Simulation summary

clean Mo(110) surface, Al atom (in C2H6Al; bonded to 2 C, and to 3 Mo of the surface) of reacted AlMe2Cl (split into C2H6Al (on Mo) and Cl (on Mo)), coverage 0.89 × 10¹⁴ cm⁻²
functional: r2SCAN ΔSCF on r2SCAN+rVV10 geometries
remark: its lab check passed, but had no case like this; its calibration, in a metal, may not carry over; other products may be lower
Al 2p3/2 core-level binding energy relative to EF (calibrated against one experimental peak): 72.17 eV